First-principles data

The (010) surface of Sc2CoSi2 in C2/m (5.9 Å film) was studied in DFT-PBEsol, where its work function equals 4.02 eV.

The (110) surface plane of Ta₅VMo₄ in #123 (slab thickness = 9.0 Å) was studied in DFT-HSE06, where its work function equals 4.75 eV.

A thin (110)-oriented layer of TaNbCrRu (thickness ≈ 11 Å, V substituted for the outermost Cr) was studied in DFT-HSE06 (remark: doubtful), where its work function equals 4.69 eV.

The (101̄0) surface plane of Y₃Ag₂Al in #164 (slab thickness = 17.5 Å) was studied in r2SCAN+SOC, where its work function equals 2.97 eV.

Within BLYP, the (100) surface plane of Ti₃C in #71 (slab thickness = 9.1 Å) is found to have a work function of 2.31 eV.

Nb substituting for Ta in a sheet of Hf2TaSSe5 (1 in 5) was studied in HSE12s (remark: doubtful), where its work function equals 5.00 eV.

The (001) surface of Hf2RuAu6 in C2/m (12.4 Å film) was studied in MVS, where its work function equals 4.43 eV.

The (112̄0) surface plane of Ti₄AlSiC₂ in #187 (slab thickness = 4.5 Å) was studied in N12, where its work function equals 3.26 eV.